DFT results

PbFCl-type zirconium oxide sulfide by PET-OMAD-S (machine-learned potential) → elastic stiffness constant C<sub>44</sub> 93.46 GPa, Poisson's ratio (Hill) 0.281, v<sub>L</sub> (polycrystal) 7.186 km/s, shear sound speed (polycrystalline) 3.970 km/s, Debye temperature (elastic) 554.2 K
TiMo2V (F-43m) by OFR2 → V/N 15 Å3/atom